r2SCAN meta-GGA predicts that Ta3In (P4/mmm) (remark: metallic, and in good metals electrons carry most of the heat) has a κel at 300 K from the Wiedemann–Franz relation of 26 W m⁻¹ K⁻¹, a ratio of bulk modulus to shear modulus of 2.07, a vl of 4.37 km s⁻¹, a shear wave velocity of 2.37 km s⁻¹, a Debye velocity of 2.64 km s⁻¹, a Debye temperature of 296 K and a κL,min of 0.72 W m⁻¹ K⁻¹.